First-principles data

| crystal | symmetry | case | functional | total magnetic moment per atom [Bohr magnetons per atom] |
|---|---|---|---|---|
| LaMn2Sn2N | Cmmm, #65 | - | DFT-HSE06 | 0.00 |
| CrNi5P | P4/mmm | - | DFT-r2SCAN | 0.45 |
| Rb3MnO4 | I-42m | at 1 GPa | DFT-HSE06 | 0.25 |
| AgNiRhCl6 | P-31m, #162 | - | rev-vdW-DF2 | 0.22 |